When a free-standing (101) film of 12 cation layers cut from polar orthorhombic (Pca21) ZrO2 (polar axis c, with 1 × (OH⁻ added on the positive face and H⁺ added on the negative face) per 37 Å² cell) is calculated with r²SCAN on r²SCAN+rVV10 geometries (remark: not checked against measurements; rough, as the bare film leaves this phase), the ΔE per surface charge pair added by H2O uptake, vs. the bare slab (negative if favorable) is -2.214 eV.
When a free-standing (011) slab of polar orthorhombic (Pca21) HfO2 with 12 cation layers (polarization along c, 1 OH⁻ adsorbed on the positive surface and 1 H⁺ on the negative surface per 37 Å² cell) is calculated with PBEsol on r²SCAN+rVV10 geometries (remark: not checked against measurements; the bare film is only metastable), the ΔE per surface charge pair added by H2O uptake, vs. the bare slab (negative if favorable) is -3.556 eV.